First-principles data

Hf₃SiO₈ (space group #121), Nb_Hf, 4d site at (0, 0.5, 0.25), at the chemical potential limit giving the lowest defect formation energy; r²SCAN with HSE06 band edges; formation energy ΔEf with the Fermi level at the center of the bandgap: -0.44 eV
RuPd₁₂Pt₃ (space group #123); r²SCAN + SOC; orbital moment per Ru atom (M ∥ c): 0.093 Bohr magnetons; orbital moment μL of Ru for spins parallel to the a axis: 0.087 Bohr magnetons
C₃₂H₃₀Mn₂N₂O₁₀ (space group #2); r²SCAN + SOC; magnetocrystalline anisotropy constant: 0.012 MJ/m³; anisotropy energy E_ani: 0.026 meV per magnetic atom
beta-Si3N4 (space group P63/m), Y on Si's site; r²SCAN with HSE06 band edges; zero-phonon line energy E_ZPL for capture of an electron by the defect with charge 0: 4.79 eV; structural relaxation energy after a defect of charge 0 captures an electron: 1.78 eV; PL peak position for radiative electron capture by the 0 charge state: 3.01 eV; emission bandwidth at 300 K for electron capture by a center of charge 0: 0.87 eV
YPd₂Au (space group #123), 197Au Mössbauer parameters; r2SCAN; quadrupole splitting (QS) at the Au site: -1.57 mm/s; electric field gradient Vzz at Au: -14.8 ×10²¹ V/m²; EFG asymmetry (Au): 0.00
MoPt₆Zn (space group #123); r2SCAN; Néel temperature: 109 K; Weiss temperature θW: 164 K
Fe₂MnGa (space group #139); r²SCAN + SOC; orbital moment per Fe atom (M ∥ c): 0.050 Bohr magnetons; orbital moment per Mn atom (M ∥ c): 0.010 Bohr magnetons; orbital moment per Ga atom (M ∥ c): -0.002 Bohr magnetons; orbital moment μL of Fe for spins parallel to the a axis: 0.058 Bohr magnetons; orbital moment μL of Mn for spins parallel to the a axis: 0.017 Bohr magnetons; orbital moment μL of Ga for spins parallel to the a axis: 0.000 Bohr magnetons
carbon(110) (Fd-3m)/Ge₄As₂Te₇(0001) (R-3m) junction; r²SCAN+rVV10 with HSE06 band edges; barrier height for holes going from C to Ge₄As₂Te₇: -1.66 eV; barrier height for electrons going from Ge₄As₂Te₇ to C: 3.52 eV
BaGaIrO₆ (space group #149), 193Ir Mössbauer parameters; r2SCAN; quadrupole splitting (QS) at the Ir site: -3.90 mm/s; electric field gradient Vzz at Ir: -25.2 ×10²¹ V/m²; EFG asymmetry (Ir): 0.18
SrN₂O₆(111) (Pa-3)/Sb₂TeSe₂(0001) (R3m) junction; r²SCAN+rVV10 with HSE06 band edges (remark: this method missed its lab check); barrier height for electrons going from Sb₂TeSe₂ to SrN₂O₆: 1.00 eV
MgTaIr2 (space group Pmmm); r2SCAN; electric field gradient Vzz at Ir: 16.3 ×10²¹ V/m²; EFG asymmetry (Ir): 0.59; Ir quadrupolar coupling constant CQ (absolute value): 322 MHz; highest Ir NQR frequency: 170 MHz
C₂₄H₂₀Mn₃N₁₀O₁₀ (space group #2); r²SCAN + SOC; magnetocrystalline anisotropy constant: 0.0033 MJ/m³; anisotropy energy E_ani: 0.0047 meV per magnetic atom
Na₂SrOsO₆ (space group #14), 189Os Mössbauer parameters; r2SCAN; quadrupolar coupling constant at the Os nucleus: -3.05 mm/s; electric field gradient Vzz at Os: -4.28 ×10²¹ V/m²; EFG asymmetry (Os): 0.38
La2O2(CO3) (space group C2/c), at 300 K; r2SCAN; ω at 90% κph accumulation: 122 1/cm
GeTa3(PO4)6 (space group R3); r²SCAN shifted to the HSE06 gap; ideal solar cell efficiency for a 0.5 μm thick absorber with direct absorption only: 13.4 %
ordered Y₃Mg₀.₅Zn₀.₅ (space group #139); r2SCAN; electric field gradient Vzz at Mg: -0.60 ×10²¹ V/m²; Mg quadrupolar coupling constant CQ (absolute value): 2.90 MHz; highest Mg NQR frequency: 0.869 MHz; electric field gradient Vzz at Zn: -0.25 ×10²¹ V/m²; Zn quadrupolar coupling constant CQ (absolute value): 0.726 MHz; highest Zn NQR frequency: 0.218 MHz
V₅Ge₃C (space group #193); r2SCAN; energy of the most stable non-altermagnetic spin configuration with respect to the most stable altermagnetic one: 2.2 meV per magnetic atom
Hf₃Ti₂Ir₃ (space group #193); r2SCAN; electric field gradient Vzz at Ir: 2.01 ×10²¹ V/m²; EFG asymmetry (Ir): 0.13; Ir quadrupolar coupling constant CQ (absolute value): 39.6 MHz; highest Ir NQR frequency: 19.8 MHz
Cr4Mn (space group C2/m); r²SCAN + SOC; magnetocrystalline anisotropy constant: 0.044 MJ/m³; anisotropy energy E_ani: 0.0037 meV per magnetic atom
Ag3VO4 (space group C2/c); HSE06 + SOC; intrinsic conductivity per unit relaxation time (σ/τ) along the best-conducting principal axis at T = 900 K: 6.2e-05 ×10¹⁸ per Ω m s; undoped conductivity-to-relaxation-time ratio in the second most conductive principal direction at 900 K: 2.2e-05 ×10¹⁸ per Ω m s; σ/τ (no doping, third principal direction, T = 900 K): 1.9e-05 ×10¹⁸ per Ω m s
FePdPt₁₄ (space group #38); r²SCAN + SOC; orbital moment per Fe atom (M ∥ c): 0.070 Bohr magnetons; orbital moment per Pd atom (M ∥ c): -0.006 Bohr magnetons; μ_orb of Fe (spins ∥ b): 0.069 Bohr magnetons; μ_orb of Pd (spins ∥ b): -0.020 Bohr magnetons
ScGaMoO₆ (space group #102); r2SCAN; electron polaron effective mass: 3.0 m_e
La₃Ir₂Pd₂Si₄ (space group #71); r2SCAN; electric field gradient Vzz at Ir: -0.57 ×10²¹ V/m²; EFG asymmetry (Ir): 0.19; Ir quadrupolar coupling constant CQ (absolute value): 11.2 MHz; highest Ir NQR frequency: 5.63 MHz
TiMn₂Ir₃ (space group #65); r²SCAN + SOC; magnetocrystalline anisotropy constant: 0.40 MJ/m³; anisotropy energy E_ani: 0.11 meV per magnetic atom; magnetocrystalline anisotropy field μ₀H_A: 0.83 T; hardness parameter κ: 0.58; upper limit of the energy product: 298 kJ/m³